Simulation summary

Within r2SCAN molecular dynamics, the recoil ejection of RuCl from the surface of initially clean Ru(0001) with 7.9 Cl atoms added per nm² (kick along the outward normal to the group fragment of 1 Ru and 1 Cl as a whole with ligands that it shared with its neighbours, which has 9 Ru-Ru, 2 Ru-Cl and 2 Cl-Ru bonds to the surface and whose Ru lies 2.09 Å below the highest atom, 0.76 nm² cell at 0 K, one trajectory after a recoil of 10.08 eV) is found to have a magnetic moment within the fragment of 1 Ru and 1 Cl's atomic spheres (at 129.54 fs) of 3.36 μB, a magnetic moment within the fragment of 1 Ru and 1 Cl's atomic spheres (at 154.46 fs) of 3.25 μB, a magnetic moment within the fragment of 1 Ru and 1 Cl's atomic spheres (at 183.98 fs) of 3.19 μB, a magnetic moment within the fragment of 1 Ru and 1 Cl's atomic spheres (at 218.86 fs) of 3.14 μB and a magnetic moment within the fragment of 1 Ru and 1 Cl's atomic spheres (at 263.52 fs) of 2.95 μB.